Computed values

When Y4Pd2InGe4 (C2/m) is calculated with r2SCAN, the G is 55.2 GPa, the Young modulus is 139 GPa, the Poisson ratio is 0.26, the crystal density is 7.06 g cm⁻³, the incompressibility K is 95.1 GPa and the elastic anisotropy index Aᵁ is 0.45.

We ran r2SCAN on Zr6Sn2Si (P-62m) and found that its C11 is 213 GPa, its C12 is 75.0 GPa, its C13 is 82.1 GPa, its C33 is 165 GPa and its C44 is 76.3 GPa.

We ran r2SCAN on NiPt3Ge4 (Pm) and found that its compression modulus is 156 GPa.

We ran r2SCAN+rVV10 on InSnF3 (Cm) and found that its C46 is -7.8 GPa.

We ran r2SCAN on FeRhIrGa (F-43m) and found that its plasma frequency is 4.60 eV, its r.m.s. Fermi speed is 4.63 ×10⁵ m/s, its product of resistivity and mean free path is 16.0 ×10⁻¹⁶ Ω m² and its current spin polarisation P is 84 %.

We ran r2SCAN on antiperovskite Co3CuN and found that its 3d-projected local density of states at the Fermi level per eV per cobalt atom is 0.47, its 3d-projected local density of states at the Fermi level per eV per copper atom is 0.067 and its 2p-projected local density of states at the Fermi level per eV per nitrogen atom is 0.079.

We ran r2SCAN on MgSn4 (P21/c) and found that its lightness in the CIE L*a*b* color space is 86, its CIE a* is -2, its b* is 2 and its colour coordinate C* (CIELAB) is 3.

We ran HSE06 on C11H12N2O4S (P-1) and found that its theoretical Eg (direct) is 3.90 eV and its theoretical electronic band gap Eg with SOC included is 3.84 eV.

We ran r2SCAN+U on Ag3FeCl2F6 (C2/m) and found that its F 2p orbital occupancy per atom is 5.7 and its mean energy of the filled fluorine 2p states measured from the Fermi level is -3.48 eV.

We ran r2SCAN on K2MnH5 (P4/mmm) and found that its zz component of the K electric-field-gradient tensor in its principal axis system is 3.49 ×10²¹ V/m², its ηQ(K) is 0.35, its magnitude of the K quadrupole coupling constant is 5.08 MHz, its highest pure quadrupole resonance frequency of potassium is 2.59 MHz, its zz component of the Mn electric-field-gradient tensor in its principal axis system is 0.106 ×10²¹ V/m² and its ηQ(Mn) is 0.00.

When PdZnAl (I4mm) is calculated with r2SCAN, the plasma frequency is 6.90 eV, the r.m.s. Fermi speed is 9.73 ×10⁵ m/s, the product of resistivity and mean free path is 10.5 ×10⁻¹⁶ Ω m², the minimum plasma energy ħω_p is 5.81 eV, the largest principal value of ωp is 7.39 eV and the figure of merit ρλ along the optimal transport axis is 9.25 ×10⁻¹⁶ Ω m².

We ran r2SCAN on Ti6FeP2 (P-62m) and found that its plasma frequency is 1.65 eV, its r.m.s. Fermi speed is 1.56 ×10⁵ m/s, its product of resistivity and mean free path is 32.3 ×10⁻¹⁶ Ω m², its minimum plasma energy ħω_p is 1.24 eV, its largest principal value of ωp is 2.25 eV and its figure of merit ρλ along the optimal transport axis is 19.4 ×10⁻¹⁶ Ω m².

We ran HSE06 on Ca2CrN3 (C2/c) and found that its maximum absolute local magnetic moment on Cr (atomic-sphere integration) is 0.73 Bohr magnetons.

We ran r2SCAN+U on yttrium chromium borate (R32) and found that its onset of opposite-spin states below the top of the valence band is 1.00 eV and its width of the fully spin-polarized energy window above the CBM is 0.76 eV.

When VFe9Al2 (P4/mmm) is calculated with r2SCAN, the optical absorption per unit volume of a small spherical particle in water between 400 and 700 nm is 13 μm²/μm³ and the optical absorption per unit volume of a small spherical particle in water between 700 and 1350 nm is 3.4 μm²/μm³.

When La2RuIr3P4 (P-4m2) is calculated with r2SCAN, the average QTAIM charge of La is 1.59 e, the average QTAIM charge of Ru is -0.11 e, the average QTAIM charge of Ir is -0.65 e and the average QTAIM charge of P is -0.28 e.